DFT results

WC run on Fe3Pd (Cmmm), (010) surface, 6.3 Å film finished: N(E) within ~0.2 eV of EF = 0.915 states/eV per atom, spin polarisation near the Fermi level = -65.16 %, maximum spin magnetic moment on a single atom = 2.973 μB
optB88-vdW run on TaNbCN (R3m), (11-20) surface, 6.3 Å film finished: N(E) within ~0.2 eV of EF = 0.578 states/eV per atom